{"formula": "WSSe", "sg": "#164", "case": "atomically thin sheet, 4 layers", "xc": "HSE06", "electron affinity [eV]": 4.21}
{"formula": "Mg3CdHgSSe4", "sg": "Pm", "xc": "GGA-PBEsol", "density [g/cm³]": 4.623, "mean distance to the nearest neighbour [Å]": 2.549, "lattice constant a [Å]": 7.291, "lattice constant b [Å]": 4.226, "lattice constant c [Å]": 17.27, "β of the conventional cell [°]": 97.91}
{"formula": "SnPtSe4", "sg": "P-3m1", "case": "Bi substituting for Pt, 1 in 4", "xc": "GGA-PBE", "density of states within about 0.4 eV of the Fermi level [states/eV per atom]": 0.300}
{"formula": "GeSnO4", "sg": "Cmmm", "case": "(010) surface, 10.0 Å film", "xc": "LDA", "electron affinity [eV]": 6.73}
{"formula": "α-cristobalite GeO2(001) surface", "sg": "#92", "case": "12.6 Å film", "xc": "r²SCAN", "ionization potential [eV]": 8.34}
{"formula": "cementite (Fe3C)", "case": "(100) surface, 7.5 Å film", "xc": "SevenNet-0 (machine-learned potential)", "surface energy [J/m²]": 2.89}
{"formula": "Mg2SnSiN4(100) surface", "sg": "#82", "case": "9.4 Å film", "xc": "GGA-PBEsol", "ionization potential [eV]": 5.21}
{"formula": "anti-NiAs-type RhB(10-10) surface", "case": "5.8 Å film", "xc": "MACE-MPA-0 (machine-learned potential)", "surface energy [J/m²]": 2.51}